{"formula": "amorphous Ga-Zn oxide (Ga:Zn = 1:2)", "case": "O atom (bonded to 4 Zn; 2.81 Å from the defect) at an O vacancy with one H 3.9 Å away (charge -1; as H on metal; the missing O was bonded to 1 Ga and 3 Zn; the metals nearest to the vacant site are Zn at 1.5 Å, Zn at 1.6 Å, Zn at 1.8 Å, Zn at 2.0 Å and Zn at 3.3 Å)", "xc": "HSE06 on r2SCAN geometries", "remark": "such values missed their lab check; a learned potential made the glass; metals trap two of the electrons, and in HSE06 such forms are almost never as stable as charge +1", "quadrupole coupling C_Q of ¹⁷O [MHz]": 2.58}
{"formula": "a-InGaZnO (In:Ga:Zn = 1:2:1)", "case": "O atom (bonded to 1 In, 1 Ga and 1 Zn; 3.90 Å from the defect) at interstitial H (charge +1; as a hydroxyl; nearest metals Ga at 2.4 Å, Ga at 2.5 Å, In at 2.6 Å, Ga at 2.7 Å and In at 3.0 Å)", "xc": "HSE06 on r2SCAN geometries", "remark": "such values missed their lab check; a learned potential made the glass", "quadrupole coupling C_Q of ¹⁷O [MHz]": 5.07}